crystal; case; functional; remark; XPS chemical shift of N 1s referenced to N bonded to 2 C and one Hf in TEMAHf vapor [eV]
(101) surface of α-cristobalite SiO2 with a single-silanol density of 4.9 nm⁻²; "N atom (in C10H25HfN2O; bonded to 2 C and Hf; one of 2 alike) of the adsorbed product of the step O-Hf(NEtMe)3* + tBuOH → O-Hf(NEtMe)2(OtBu)* + HNEtMe (earlier: Hf(NEtMe)4 binds at O-H and loses NEtMe as HNEtMe), adsorption density 0.61 nm⁻²"; HSE06 ΔSCF on r²SCAN+rVV10 geometries; "not checked against measurements; the product may have lower forms"; -0.14